Calculated properties

| compound | space group | case | theory | remark | result |
|---|---|---|---|---|---|
| InAs | P63mc | (0001) lamella of four cubic-stacked layers, for the pair of interfaces, repeat distance 57 Å | DFT-r2SCAN | not checked against measurements; a shift away from the gap comes only from the repetition | computed BGN 0.018 eV; ΔEv relative to the perfect crystal -0.006 eV; CBM shift relative to the perfect crystal -0.025 eV |
| CdSe | P63mc | inclusion of four cubically stacked layers on (0001), both faces together, repeated every 57 Å | HSE06 on r2SCAN geometries | not checked against measurements | computed BGN 0.032 eV; ΔEv relative to the perfect crystal 0.010 eV; CBM shift relative to the perfect crystal -0.022 eV; computed band gap of the perfect crystal 1.547 eV |
| GaN | P63mc | IDB* configuration of the (11-20) inversion domain boundary, periodic images 30 Å apart | DFT-r2SCAN | not checked against measurements; a shift away from the gap comes only from the repetition | computed BGN -0.007 eV; ΔEv relative to the perfect crystal 0.009 eV; CBM shift relative to the perfect crystal 0.016 eV |
| CdS | P63mc | (0001) I1 intrinsic stacking fault, 2% biaxial tensile strain in the plane, periodic repeat of 50 Å | DFT-r2SCAN | not checked against measurements | computed BGN 0.016 eV; ΔEv relative to the perfect crystal 0.005 eV; CBM shift relative to the perfect crystal -0.011 eV |